Compound	Case	Functional	Shortest B_ads–Pt_surf bond distance [Å]
adsorbed B2H6 on bare Pt(111)	coverage 0.94 per nm², reacted: split into B2H3 (on Pt) and 3 × H (on Pt), 4 B-H bonds opened	RPBE	2.11